At the B3LYP-D4/C-PCM level, the combined attack of HF(aq) and H3O⁺(aq) that cleaves the Si–N bond in silicon nitride modeled as the cluster Si(OH)3-NHSiF3 (associative reaction path, 1 M etchant as a preformed complex, 3 added explicit waters) (remark: this method missed its lab check; ωB97M-V's Si-N barriers are far below those from measured etch rates) shows a ΔG(lower → upper point) at T = 25 °C using the barrier-determining pair from ωB97M-V of 54.0 kJ/mol.

At the B3LYP-D4/C-PCM level, the reaction of Si(NHSiH3)2(NH2)-NHSiH3 (SiN cluster model) with liquid water to break the Si-N bond (model with 3 extra explicit waters, reacting associatively in pure water) (remark: this method missed its lab check; ωB97M-V's Si-N barriers are far below those from measured etch rates) shows a ΔG(lower → upper point) at T = 25 °C using the barrier-determining pair from ωB97M-V of 85.7 kJ/mol.

At the B3LYP-D4/C-PCM level, the aqueous cleavage of the Si-O bond of SiF3-OSi(OH)3 (a cluster model of SiO2) by OH⁻ (3 further explicit waters, etchant at 1 mol/L, associative path) (remark: this method missed its lab check) shows a ΔG(lower → upper point) at T = 25 °C using the barrier-determining pair from ωB97M-V of 73.9 kJ/mol.

At the B3LYP-D4/C-PCM level, aqueous Si–N bond cleavage in Si(NH2)2(OH)-NHSiH3 (Si3N4 cluster model) by H2O with the assistance of NH3 (explicit solvation by 3 further H2O, 1 mol dm⁻³ etchant, by an associative mechanism) (remark: this method missed its lab check; ωB97M-V's Si-N barriers are far below those from measured etch rates) shows a ΔG(lower → upper point) at T = 25 °C using the barrier-determining pair from ωB97M-V of 65.4 kJ/mol.

At the B3LYP-D4/C-PCM level, the aqueous cleavage of the Si-H bond of SiF3-H by HF (3 further explicit waters, etchant at 1 mol/L, associative path) (remark: this method missed its lab check) shows a ΔG(lower → upper point) at T = 25 °C using the barrier-determining pair from ωB97M-V of 59.3 kJ/mol.

According to B3LYP-D4/C-PCM, the aqueous cleavage of the Si-O bond of SiF2-O in the ring SiF2O(SiH2O)4 (a cluster model of SiO2) by water (helped by H3PO4) (3 further explicit waters, etchant at 1 mol/L, associative path) (remark: this method missed its lab check) has a ΔG(lower → upper point) at T = 25 °C using the barrier-determining pair from ωB97M-V of 56.1 kJ/mol.

At the B3LYP-D4/C-PCM level, the cleavage of the Ge–Si bond by aqueous HF2⁻ in the Ge(SiH3)3-SiH3 cluster model of SiGe (1 M etchant, +3 explicit H2O, direct reaction, no adduct formed) (remark: this method missed its lab check; ωB97M-V's barriers for Ge and SiGe are far above those from measured etch rates) shows a ΔG(lower → upper point) at T = 25 °C using the barrier-determining pair from ωB97M-V of 191.1 kJ/mol.

At the B3LYP-D4/C-PCM level, the aqueous oxidation of the Ge-Si bond of Ge(SiH3)(OH)2-SiH3 (a cluster model of SiGe) by H2O2 with F⁻ (3 further explicit waters, etchant at 1 mol/L, its parts already together, multistep oxidation) (remark: this method missed its lab check; ωB97M-V's barriers for Ge and SiGe are far above those from measured etch rates) shows a ΔG(lower → upper point) at T = 25 °C using the barrier-determining pair from ωB97M-V of 45.5 kJ/mol.